Simulation summary

Pd6Cu6In2Sn (C2/m, No. 12) by r²SCAN → avg. distance from Sn to its 12 NNs 2.763 angstrom, avg. distance from In to its 12 NNs 2.768 angstrom